WC predicts that AgAlS2 (silver aluminum disulfide) [R3m] has an energy difference ΔE with respect to the I-42d phase of 45.95 meV per atom.
PET-OMat-S (machine-learned potential) gives chalcopyrite CuGaS2 [I-42d] (started as Cc) an energy difference ΔE with respect to the I-42d phase of 0.000 meV per atom.